Calculated properties

* sodium lithium niobium selenide (NaLiNb₂Se₆) in R32, No. 155, at 1.5 GPa: GGA-PBE atomic volume 23.1 Å3/atom
* Ba2FeNiO6 in P4/mmm: PET-OMat-S (machine-learned potential) B0 103 GPa
* silver plumbite in C2/c, No. 15, under biaxial strain of -1.5% in the (001) plane: r²SCAN average electron effective mass 0.50 m_0
* HgMgS2 in P3m1, -1% uniaxial strain along [0001]: SevenNet-l3i5 (machine-learned potential) total energy per atom referenced to zero strain 0.466 meV atom⁻¹, uniaxial normal stress (compression negative) -0.590 GPa
* ordered CdS₀.₅Se₀.₅ in P3m1, No. 156, under biaxial strain of -3% in the (0001) plane: GGA-PBEsol lattice constant a 4.078 Å, lattice constant c 7.055 Å, theoretical density 5.489 g cm⁻³, mean nearest-neighbour (NN) spacing 2.524 Å, minimum first-shell distance around Cd 2.500 Å, distance from cadmium to the furthest atom in its first coordination sphere 2.614 Å
* manganese tin titanium oxide (Mn₂SnTiO₆) in R3, No. 146: MACE-MPA-0 (machine-learned potential) c44 60.86 GPa, Poisson's ratio (Hill) 0.325, polycrystalline longitudinal elastic wave velocity vl 6.924 km/s, polycrystalline shear wave velocity 3.525 km/s, Debye characteristic temperature from elastic data 515.0 K
* silver thallium iodide (AgTlI₂) in I4/mcm, No. 140, under biaxial strain of +1% in the (001) plane: LDA (VWN) calculated energy band gap 1.14 eV
* tungsten aluminum nitride (WAlN₂) in P3m1, No. 156: GGA-PBE (remark: without LO-TO splitting) ω_max(Γ) 754 1/cm